First-principles data

Within HSE06 (partly with r2SCAN force constants) + T-matrix, the H interstitial in cubic MgO (Fm-3m) (charge state +1) (remark: not checked against measurements; the defect's scattering is probably a little low; a charged defect's resonance can depend on the cell's size) is found to have a lowest resonant phonon-scattering frequency (sharp or broad, from the scattering phase shifts) of 7.8 THz.
An O atom (bonded to 1 In and 2 Zn at 1.94 to 2.07 Å) in non-crystalline In–Ga–Zn oxide with [In]:[Ga]:[Zn] = 2:1:3 (quenched, defect-free, sample ID 3) was studied in HSE06 on r2SCAN geometries (remark: such values missed their lab check; a learned potential made the glass), where its quadrupole coupling C_Q of ¹⁷O equals 3.73 MHz.
Within PBEsol on r2SCAN geometries, V-for-Ni substitution in amorphous Ni50Zr50 (arithmetic mean over sites) (remark: the same calculation in r2SCAN missed its lab check; a learned potential made the glass; only 1 site gave a value; sites were chosen for an easy hop of the host's atom) is found to have an activation energy of the vacancy hop relative to Ni's own (barrier difference less binding) of 0.11 eV.
an extra strontium atom in amorphous hydrogenated silicon carbide (a-SiC:H) with H content of 42% (q = +2, ensemble mean over amorphous models, lowest-energy site in each) was studied in DFT (r2SCAN) (remark: this method missed its lab check; the glass is a bond-switching model), where its distance from Sr to its nearest atom equals 2.35 Å.
solid Al2Mg(acac)4(OiPr)4 (molecular crystal, space group Ccce, 2 formula units per primitive cell) was studied in r2SCAN+rVV10//rev-vdW-DF2 (remark: the same calculation in rev-vdW-DF2 missed its lab check on differences between like compounds), where its static sublimation energy (no vibrations) equals 197.1 kJ/mol and its sublimation enthalpy at 298 K equals 194.7 kJ/mol.
Mo-site Pt in 2H-MoSe2 was studied in DD-RSH-CAM (remark: spin-orbit coupling matters here, and is left out; less sure for a partly filled d or f shell), where its transition level above valence band (+1/0) equals 0.15 eV, its transition level below conduction band (+1/0) equals 1.24 eV, its transition level above valence band (0/-1) equals 0.67 eV and its transition level below conduction band (0/-1) equals 0.71 eV.
Within rev-vdW-DF2, Si2H6* → SiH3SiH2* + H* on Rh(111) with 2.5 Me-amd per nm² (1.57 nm² cell, Me-amd: N,N'-dimethylacetamidinate) (remark: not checked against measurements; it may split as it lands; an adsorbate has partly split) is found to have a reaction energy (each species adsorbed separately) of -4.29 eV.
Within rev-vdW-DF2, C54-TiSi2(131), Si/Ti termination, with B in a subsurface interstitial site (a < b < c, areal density 1.4 B nm⁻², lowest-energy site no deeper than 2.15 Å) (remark: this method missed its lab check on pure metals) is found to have an absorption energy (B taken from gaseous BH3 minus 3/2 H2, negative if exothermic) of -1.11 eV and an energy relative to B on the surface of -0.29 eV.
The H–Ca complex (H_i–Ca_Al) in w-AlN (charge 0, atom: Ca with 5 N at 2.19 to 2.94 Å, part of the defect) was studied in DFT (r2SCAN), where its Bader charge of Ca (ground state) equals 1.42 e.
Within DFT-PBEsol, interstitial N at the coincidence interface of Si-terminated CoSi2(111) with Ti(0001) (one solute atom per 0.86 nm², matched at 7:12 surface cells, rotated by 10.9°, Ti strained by -2.2% and -2.2%) (remark: not checked against measurements; an idealized interface, with no sites tried inside the Ti; the partner has distorted; it has slipped into the other material's first layer; the interface was relaxed in a higher electronic state) is found to have a segregation energy from its most stable form, which pushes one Co off its site into an interstice, in bulk CoSi2 (negative if bound) (most stable site) of -5.23 eV.
Within PBEsol ΔSCF on r2SCAN+rVV10 geometries, a C atom (bonded to 3 H and C; one of 8 alike) of intact adsorbed Ti(OiPr)4 on bare α-Al2O3(0001) (coverage 0.73 per nm²) (remark: not checked against measurements) is found to have a core-level C 1s binding-energy shift (relative to C bonded to 3 H and C in gaseous Ti(OiPr)4) of -0.24 eV.
Within r2SCAN molecular dynamics, one impact of a neutral 25 eV H atom on monolayer of WSe2 (incident along the normal, aimed at a point 0.1 Å from the highest W atom, on a line that passes 1.84 Å from Se at the top and 1.87 Å from Se at the top, slab at 0 K, depths below the host's highest atom, negative above it) (remark: one trajectory, not a mean) is found to have a distance from the projectile to its nearest atom (at 5.4 fs) of 0.82 Å, a distance from the projectile to its nearest atom (at 6.5 fs) of 1.23 Å, a distance from the projectile to its nearest atom (at 7.4 fs) of 1.67 Å, a distance from the projectile to its nearest atom (at 8.3 fs) of 1.76 Å, a distance from the projectile to its nearest atom (at 10.2 fs) of 2.47 Å and a distance from the projectile to its nearest atom (at 11.1 fs) of 2.96 Å.
The N–Al complex (N_O–Al_Si) in zircon-type HfSiO4 (most favourable atomic arrangement for each defect charge) was studied in DFT (r2SCAN) (remark: the supercell may bias an open shell's anisotropy; not checked against measurements), where its lowest principal value of the elastic dipole (positive if it expands the crystal) (charge +3, Fermi level at the valence band top) equals 0.9 eV, its middle principal value of the elastic dipole (positive if it expands the crystal) (charge +3, Fermi level at the valence band top) equals 10.2 eV and its highest principal value of the elastic dipole (positive if it expands the crystal) (charge +3, Fermi level at the valence band top) equals 20.9 eV.
An ordered substitutional alloy with Sc occupying 1/4 of the Ga sites in GaN (P6_3mc) (WZ, Ga3ScN4 cell, P3m1, net charge 0, full Sc (0001) planes, pure shear on the (10-10)[-12-10] slip system, other σ_ij relaxed) was studied in RPBE (remark: a metastable form, as the cell has a lower one with no load), where its true shear stress (at 21% shear strain) equals 12.5 GPa, its true shear stress (at 24.5% shear strain) equals 12.7 GPa and its true shear stress (at 28% shear strain) equals 12.4 GPa.
The reaction NH3(g) → N(surface) + 3/2 H2(g) on CoSi2(111) with an Si-Co-Si surface trilayer, originally bare, with an adsorbed N density of 0.9 atoms nm⁻² (1.10 nm² surface cell) was studied in r2SCAN+rVV10 (remark: not checked against measurements; a rebuilt layer, which a real surface needn't reach; r2SCAN+rVV10's magnetism here may be an artefact), where its mean reaction energy (from zero up to this coverage) equals 1.00 eV.
the aqueous oxidation of the Si-Ge bond of Si(OH)-Ge at a corner of a ten-atom cage cut from silicon and capped with H, as on a (111) face, with Si elsewhere (a cluster model of SiGe) by H2O2 (multistep oxidation in 1 M etchant with 3 extra explicit solvent waters) was studied in PBE0-D3(BJ)/SMD//B3LYP-D4 (remark: this method missed its lab check; in ωB97M-V/SMD it lies below a neighboring minimum, so is no barrier from that side), where its Gibbs energy of the first transition state relative to the separated reactants (Si-O forms and H transfer, 25 °C) equals 68.9 kJ/mol.
Mg-site Pb in normal spinel Al2MgO4 was studied in DD-RSH-CAM (remark: spin-orbit coupling matters here, and is left out; the host's gap may be too wide), where its transition level above valence band (+2/+1) equals 4.08 eV, its transition level below conduction band (+2/+1) equals 5.16 eV, its transition level above valence band (+1/0) equals 4.72 eV and its transition level below conduction band (+1/0) equals 4.51 eV.
polar orthorhombic (Pca21) ZrO2 with Ho on 12.5% of the cation sites and compensating vacancies on 3.12% of the O sites (σ = 0, single SQS configuration, Zr28Ho4O62) was studied in DFT-PBEsol (remark: not checked against measurements; a more distorted form of the stress-free polar phase is lower; 4f levels left out), where its calculated band gap (counting any defect levels) equals 3.45 eV.
The recoil ejection of HfCl from the surface of initially bare monoclinic HfO2(-111), then modified (O replaced by 2 Cl: 0.8 per nm²) (kick along the outward normal to the group HfCl as a whole with ligands that it shared with its neighbours, which has 6 Hf-O and 1 Cl-Hf bonds to the surface and whose Hf lies 2.45 Å below the highest atom, 1.31 nm² cell at 0 K, one trajectory after a recoil of 19.76 eV, the departing fragment being the kicked atoms with any ligands that hung on them, less any that have broken away) was studied in r2SCAN molecular dynamics, where its magnetic moment within the departing fragment's atomic spheres (at 115.48 fs) equals 0.00 μB, its magnetic moment within the departing fragment's atomic spheres (at 136.21 fs) equals 0.00 μB, its magnetic moment within the departing fragment's atomic spheres (at 161.86 fs) equals 0.00 μB, its magnetic moment within the departing fragment's atomic spheres (at 194.52 fs) equals 0.00 μB, its magnetic moment within the departing fragment's atomic spheres (at 226.91 fs) equals 0.00 μB and its magnetic moment within the departing fragment's atomic spheres (at 256.91 fs) equals 0.00 μB.
Within DFT (r2SCAN), a Zn atom (bonded to 4 O; 2.53 Å from the defect) at interstitial H (charge -1; as a hydroxyl; nearest metals Zn at 2.5 Å, Zn at 2.7 Å, Zn at 2.8 Å, Zn at 2.8 Å and Ga at 3.0 Å) in non-crystalline In–Ga–Zn oxide with [In]:[Ga]:[Zn] = 1:1:4 (remark: such values missed their lab check; a learned potential made the glass; metals trap two of the electrons, and in HSE06 such forms are almost never as stable as charge +1) is found to have a quadrupole coupling C_Q of ⁶⁷Zn of 47.8 MHz and a field-gradient asymmetry η of 0.19.
Within ωB97X-D3(BJ), the gas-phase protolysis Ta((CH3)3CN)(N(CH3)2)3 + CH3CH(CH3)OH → Ta(CH3CH(CH3)O)((CH3)3CN)(N(CH3)2)2 + HN(CH3)2 is found to have a Ta-N distance (reacting bond in the first reactant) of 2.00 Å, a Ta-N Mayer bond order (reacting bond in the first reactant) of 1.06, a Hirshfeld charge on the Ta in the first reactant of 0.67 e, a H-O distance (reacting bond in the second reactant) of 0.96 Å and a H-O Mayer bond order (reacting bond in the second reactant) of 0.98.
The C interstitial in cubic Al2Pt (Fm-3m) (other low-energy geometry: C_Pt with the ejected host Pt off-lattice, C–Al coordination number 6, C offset 0.60 Å from the nearest ideal Pt site) was studied in DFT (r2SCAN), where its Bader charge of C equals -2.90 e and its Bader volume of C equals 21.9 Å³.
Within DD-PBE0, interstitial O in amorphous In-Ga-Zn oxide (In:Ga:Zn = 2:1:1) (at a site where it rests at charge 0 as a peroxide ion, with O bonded to In at 2.12 Å, In at 2.22 Å, and O bonded to Zn at 2.01 Å, In at 2.16 Å, Fermi level at the conduction band minimum, against ½O2) (remark: a learned potential made the glass; not checked against measurements, and a related check on crystals missed; a single hole may be bound too weakly; one site in one model) is found to have a formation energy (charge -1) of 0.24 eV.
Within r2SCAN+rVV10, a single Ti-for-Mo substitution in a freestanding 2H-MoS2 monolayer strained in plane to ε_xx = ε_yy = −2% is found to have a most stable charge with Fermi level in mid gap of -1 e.